crystal	space group	system	method	remark	result
amorphous indium gallium zinc oxide with an atomic ratio of In:Ga:Zn = 1:3:6	-	O atom (bonded to 2 Ga and 1 Zn; 3.14 Å from the defect) at interstitial H (charge +1; as a hydroxyl; nearest metals Ga at 2.4 Å, Ga at 2.5 Å, Zn at 2.8 Å, In at 3.4 Å and Zn at 3.5 Å)	HSE06 on r2SCAN geometries	such values missed their lab check; a learned potential made the glass	C_Q (e²qQ/h) of ¹⁷O 4.82 MHz
amorphous indium gallium zinc oxide with an atomic ratio of In:Ga:Zn = 2:3:1	-	Zn atom (bonded to 4 O; 3.89 Å from the defect) at interstitial H (charge -1; as a hydroxyl; nearest metals In at 2.6 Å, In at 2.7 Å, In at 2.7 Å, In at 2.8 Å and In at 2.9 Å)	r²SCAN	such values missed their lab check; a learned potential made the glass; it may ionize in a larger cell; metals trap two of the electrons, and in HSE06 such forms are almost never as stable as charge +1; includes a lasting rearrangement of the glass	electric quadrupole interaction constant C_Q(⁶⁷Zn) -19.3 MHz; electric field gradient asymmetry parameter 0.79
La-on-Al substitutional defect near the amorphous Al2O3/amorphous InGa3Zn2O8 heterointerface	-	at a depth of 0.4 Å in amorphous InGa3Zn2O8 from interface 1, 5-fold coordinated by O	r²SCAN	one site in one model; a metastable level in HSE06; the glass itself may hold the carrier; includes a wider rearrangement of the stack; involves a charge at which the stack's own anions bond to each other; not converged with the cell's size	(+2/+1) charge transition level above the a-InGa3Zn2O8 VBM 1.45 eV
SiH2I2 adsorbed on Co/Si-terminated CoSi(100) precovered with 5.1 I per nm²	-	1.17 nm² cell	rev-vdW-DF2	this method missed its lab check on clean surfaces; it may split as it lands; an adsorbate has partly split; an adsorbed state may be short-lived; the search may have missed a lower arrangement of the layer; it binds differently on the clean surface	ΔE_ads relative to the clean surface (positive = weaker adsorption) 2.12 eV
wurtzite GaN	P63mc	Be on Ga's site next to Zn on Ga's site, net spin 1 μB at charge -1 and 0 μB at charge -2	DD-r2SCAN	the pair isn't bound at some charges; such values missed their lab check	PL FWHM (0 K, electron capture, initial charge -1) 0.47 eV; PL FWHM (0 K, hole capture, initial charge -2) 0.32 eV
otherwise bare InP(110)	-	reaction In(CH3)2* → InCH3* + CH3* (decomposition of an adsorbed fragment; the group's CH3 moves to a surface In atom that is bonded to its site, and its In atom bonds to a surface In atom that is bonded to its site) at two bonded surface atoms (In-CH3 and P-In(CH3)2), surface cell area 1.47 nm²	ωB97M-V//r2SCAN+rVV10	not checked against measurements; the surface rearranged as it relaxed	E_rxn 0.21 eV
YAl3N4	Cm, #8	vanadium atom occupying an Al lattice site, ordered alloy, lattice site 2a, coordination shell N ×4 at avg. 1.95 Å, best-case growth for forming this defect, Δμ(V) = -0.57 eV, Δμ(Al) = -1.12 eV w.r.t. the pure elements	r2SCAN with HSE06 band edges	the host itself is unstable; the chemical potentials are unsure; not checked against measurements	defect formation energy at the valence band maximum (q = +2) -3.08 eV; defect formation energy at the valence band maximum (q = +1) -1.45 eV; defect formation energy at the valence band maximum (q = 0) 0.71 eV; defect formation energy at the valence band maximum (q = -1) 4.32 eV; defect formation energy at the valence band maximum (q = -2) 8.74 eV; defect formation energy at mid-gap 0.40 eV
monoclinic zirconium dioxide	P2_1/c, #14	vanadium atom occupying a Zr lattice site, total spin moment of 1 μB in the +2 charge state and 0 μB in the +1 charge state	DD-r2SCAN	the same atoms are lower as another defect; the host also self-traps holes; such values missed their lab check	vertical optical ionization energy, hole to the valence band, initial charge state +2 2.15 eV
a bilayer of α-In2Se3-type Al2Te3 (fourfold side down) on α-In2Se3-type Al2Te3 (fourfold side up) sliding from AcBbA BaAcB to AcBbA CbBaC stacking	-	sites lettered from the bottom, anions in capitals	r2SCAN+rVV10	not checked against measurements; a change to the β form may be easier than sliding	sliding barrier (out of AcBbA CbBaC stacking) 17.91 meV per unit cell; sliding barrier per area (out of AcBbA CbBaC stacking) 1.239 meV/Å²; sliding barrier (out of AcBbA BaAcB stacking) 16.05 meV per unit cell
first transition state in the aqueous cleavage of the Si-N bond of Si(NHSiH3)2(NH2)-NHSiH3 (a cluster model of silicon nitride) by HO2⁻ (keeping its O-O bond)	-	3 further explicit waters, etchant at 1 mol/L, associative path; at this point: Si-O forms	ωB97M-V/SMD//B3LYP-D4	-	Wiberg bond order between the central Si and the leaving N 0.77; charge of the central Si in Knizia's intrinsic atomic orbital scheme 1.71 e; q_IAO(leaving N) -1.17 e; Si-O WBO (bond being formed) 0.16
Ge(100)-(2×1), with one Br on each dimer atom	-	etch step (*Ge)2(*GeBr)GeBr + Cl(g) → (*Ge)2GeBrCl + *GeBr• (Cl• breaking the Ge-Ge dimer bond), 1.28 nm² cell	r2SCAN+rVV10	not checked against measurements; without the halogen atom's spin-orbit coupling	binding energy of the reactant on the surface before reaction (negative if bound) -0.48 eV; reaction energy from the separated reactants to the product -1.35 eV; ΔE_rxn (separated reactants → product, most favourable site found) -1.44 eV
the reaction CCHNH* → CCHN* + H* on Co/Si-terminated CoSi2(110)	-	-	r2SCAN+rVV10//rev-vdW-DF2	not checked against measurements	reaction energy for separately adsorbed reactants and products 0.20 eV
5-coordinate surface site on α-AlF3(01-12)	-	ligand transfer F* + SiCl(CH3)3 → Cl* + SiF(CH3)3, which hands Cl to a top Al atom (originally bonded to 5 F), surface unit cell of 1.92 nm²	HSE06-D3(BJ)//r2SCAN+rVV10	r2SCAN+rVV10 missed its lab check on barriers	energy barrier from the adsorbed state 0.67 eV; apparent activation barrier relative to the separated reactants -0.43 eV; reverse activation barrier relative to the adsorbed products 0.66 eV
clean GaAs(110)	-	Cl atom (bonded to As of the surface) of reacted ClF3 (split into Cl (on As), F (on As) and 2 × F (on Ga)), adsorbed at a surface density of 0.74 × 10¹⁴ per cm²	HSE06 ΔSCF on r2SCAN+rVV10 geometries	not checked against measurements; other products may be lower	ΔBE(Cl 2p3/2) vs. gas-phase ClF3 (reference Cl bonded to 3 F) -9.61 eV
wurtzite aluminum nitride	-	(Ge_Al–Ge_Al) defect complex, charge +1, spin 1/2, about Cs symmetry, nucleus: Ge with 4 N at 1.94 to 2.20 Å, part of the defect and with the most spin	r2SCAN on HSE06 geometries	this charge is never the stable one	nuclear quadrupole coupling constant C_Q of ⁷³Ge 12.1 MHz; Voronoi atomic spin population ρ 0.296 electrons
Si0.5Ge0.5(001)/SiO2 interface with Si0.5Ge0.5 pseudomorphically strained to Si	-	Si dangling bond (backed by two Si and one Ge, a centre of the Pb family) near the interface, 0.9 Å into the Si0.5Ge0.5 from interface 1, total charge 0, reaction: Si• + HF → Si-F + H	HISS	one path at one site in one model; the released atom ends up bonded, not free; an end point may not be fully relaxed; more than one step, with one saddle converged; the path dips below its end; not checked against measurements	E_a,rev 1.51 eV
beta-gallium(III) oxide	-	(Ca_Ga–F_O) defect complex, charge +1, spin 1/2, on the O site with 3 Ga at a mean 1.91 Å and the Ga site with 6 O at a mean 2.00 Å, about C1 symmetry, nucleus: Ga with 4 O at 1.80 to 1.90 Å, 1.9 Å from the atom with the most spin	HSE06	the isotropic part lacks core polarization	⁶⁹Ga principal hyperfine coupling constant (smallest in magnitude) -69.6 MHz; gallium-69 hyperfine parameter along the principal axis of second-strongest coupling -74.5 MHz; ⁶⁹Ga principal hyperfine coupling constant (largest in magnitude) -76.7 MHz
solid W(C9H14Si)2 (C9H14Si has SMILES C[Si](C)(C)c1ccccc1)	-	molecular crystal, space group P212121, Z = 4 per primitive cell, hypothetical packing taken from the Cr analogue	rev-vdW-DF2	-	calculated density 1.747 g/cm³; minimum lattice parameter, min(a, b, c) 6.335 Å; second-largest lattice constant 16.891 Å; max(a, b, c) 17.215 Å
Si(100)(2×1) with two H atoms per dimer (one on each Si)	-	etch step (*Si)2(*SiH)Si• + C2F6(g) → (*Si)2(*SiH)SiF + CF3(CF2)(g) (the dangling bond taking F from C2F6), 1.18 nm² supercell	HSE06-D3(BJ)//r2SCAN+rVV10 with a ωB97M-V cluster correction	r2SCAN+rVV10 missed its lab check on barriers; semilocal DFT tends to lower or remove radicals' barriers	activation energy E_a with respect to the adsorbed reactant state 1.48 eV; transition state energy E_TS referenced to the free reactants 1.28 eV; E_a,rev (from adsorbed products) 1.92 eV; ΔE_overall (maximum of later-state minus earlier-state energy, incl. desorption) 1.48 eV
decomposition of SiClOCH(CH3)2* into SiOCH(CH3)2* and Cl* over Si/Ti-terminated TiSi2(131) in the C54 phase (lattice constants ordered a < b < c)	-	-	r2SCAN+rVV10//rev-vdW-DF2	not checked against measurements	reaction energy for separately adsorbed reactants and products -0.42 eV
SiH3Cl* scission to SiH3* + Cl* over Ni-terminated δ-phase Ni2Si (100) (lattice axes b < a < c) carrying 2.9 preadsorbed PF3 per nm²	-	1.05 nm² surface supercell	harmonic transition-state theory on rev-vdW-DF2	this method missed its lab check on clean surfaces' barriers; an adsorbed state may be short-lived; it may split as it lands; the barrier may be too high, as the path starts above the reactants' lowest state; the layer rearranges into a higher form than its reference, and a lower one may exist	log10 k_f(200 °C) in s⁻¹ 5.9; log10 k_f(300 °C) in s⁻¹ 7.1; log10 k_f(400 °C) in s⁻¹ 7.9
ordered inverse spinel SnZn₂O₄	#91	tin-site erbium	DD-RSH-CAM	this method missed its lab check	minimum stable charge state -1 e
InGaZnO4 (R3m) with Tl on 6.25% of the Ga sites (7.7×10²⁰ cm⁻³)	-	crystal with Ga and Zn in separate layers, periodic array of neutral dopants, at the undoped r2SCAN lattice, no spin-orbit coupling	LAK on r2SCAN geometries	not checked against measurements	conduction electron group velocity as a fraction of the undoped band's at the filling level for one electron per dopant atom, corrected for folding by the dopant superlattice 0.96; spectral weight of the unfolded conduction band at the hypothetical E_F for n = N_dopant 80 %; proportion of conduction-band wavefunction weight on Tl sites at E_F assuming one electron per dopant 13 %; contribution of the replaced host atom to the conduction band before doping, at the Fermi level for one electron per dopant 1.0 %
amorphous ternary oxide containing indium and gallium in a mole ratio of 1 to 2	-	O atom (bonded to 3 Ga; 2.76 Å from the defect) at an O vacancy holding one H (charge -1; as H on metal; the missing O was bonded to 3 Ga; nearest metals Ga at 1.9 Å, Ga at 2.1 Å, Ga at 2.4 Å, Ga at 2.7 Å and Ga at 3.4 Å)	r²SCAN	such values missed their lab check; a learned potential made the glass; it may ionize in a larger cell; metals trap two of the electrons, and in HSE06 such forms are almost never as stable as charge +1	C_Q (e²qQ/h) of ¹⁷O 4.77 MHz; electric field gradient asymmetry parameter 0.24
hydroxylated α-Al2O3(0001) termination with 15.3 μ-OH/nm²	-	O atom (in C4H10O2Si; bonded to C and Si; accepting an H bond from O; one of 2 alike) of the adsorbed product of the step O-H* + O-Si(OEt)3* → (O)2Si(OEt)2* + EtOH (earlier: Si(OEt)4 binds at O-H and loses OEt as EtOH), adsorbed at a surface density of 0.73 × 10¹⁴ per cm²	PBEsol ΔSCF on r2SCAN+rVV10 geometries	its lab check passed, but had no case like this; the product may have lower forms	O 1s core-level binding energy (CLBE, from the surface's pre-adsorption vacuum level, aligned to one measured peak) 536.73 eV; XPS chemical shift of O 1s from the substrate component 2.39 eV
HZO (HfZrO4)	Pc, #7	point defect Sb_Hf, total magnetic moment 1 μB for q = -2 and 0 μB for q = -3, metastable configuration at q = -3	HSE06	one charge is never the lowest (negative U); the same atoms are lower as another defect; such values missed their lab check	E(q = -2, R_eq of q = -3) − E(q = -2, R_eq of q = -2) 1.20 eV; S_HR in charge state -2, from the geometry of charge state -3 40; effective vibrational quantum ħΩ at charge -2 along the generalized coordinate Q between charge states -2 and -3 25 meV; effective vibrational quantum ħΩ at charge -3 along the generalized coordinate Q between charge states -2 and -3 21 meV
an adlayer of Al(CH3) on Rh(100)	-	1.16 nm² cell	rev-vdW-DF2	the surface itself rearranges; a forced packing, past saturation	work function at a coverage of 13.8 per nm² 4.28 eV; Δq_Bader per adsorbate (mean, negative for electron gain) at 13.8 nm⁻² 1.23 e
α-quartz SiO2	P3221	Ga on Si's site next to Zr on Si's site, charge 0, spin 1/2, about C1 symmetry, nucleus: Si with 4 O at 1.60 to 1.62 Å, 4.84 Å from the atom with the most spin	DD-PBE0 on HSE06 geometries	HSE06, which gave the structure, may spread the hole too far; the isotropic part lacks core polarization	Si-29 contact hyperfine constant 0.47 MHz; ²⁹Si dipolar hyperfine coupling T (A∥ = a_iso + 2T) -0.13 MHz
adsorbed SiH2CH3 on the silicon-terminated (110) surface of Mo3Si already bearing 3.7 PF3 per square nanometer	-	1.35 nm² surface supercell	RPBE//rev-vdW-DF2	the same calculation in rev-vdW-DF2 missed its lab check on clean surfaces; the layer rearranges into a higher form than its reference, and a lower one may exist	energy of formation from CH4(g), SiH4(g) and H2(g) 0.40 eV; ΔE_ads relative to the clean surface (positive = weaker adsorption) 0.81 eV
the aqueous reaction H3PO4 + In(OH)2(NHInF(OH)(H2O))(H2O) → P(O)(OH)2(OInF(OH)(H2O)) + In(OH)2(NH2)(H2O)	-	undissociated molecules at 1 mol/L in pure water, no explicit solvent	ωB97M-V/SMD//B3LYP-D4	checked against only a few measurements	change in Gibbs energy on reaction at 25 °C -35.9 kJ mol⁻¹; Δ_rE (electronic) -33.6 kJ mol⁻¹
a Ge dangling bond (backed by three Ge) with added F near the interface of GeO2 on Ge(001)	-	1.5 Å into the Ge from interface 2	r²SCAN	one site in one model; the site was built around H, so may be tight; a lower structure may be missing; not checked against measurements	passivation energy relative to F2 molecules (negative if exothermic) with the Fermi level at Ge midgap -3.57 eV; passivation reaction energy ΔE_r (products minus reactants, HF source, 1/2 H2 by-product, E_F at mid-gap of Ge) -0.75 eV
a-InGaZnO4	-	In atom (bonded to 5 O; 3.54 Å from the defect) at an O vacancy (charge +2; the missing O was bonded to 1 In, 1 Ga and 2 Zn; nearest metals Zn at 1.9 Å, Ga at 2.0 Å, Zn at 2.4 Å, In at 2.5 Å and Ga at 3.2 Å)	LAK on r2SCAN geometries	such values missed their lab check, which had only other elements; a learned potential made the glass	C_Q(¹¹⁵In) -178 MHz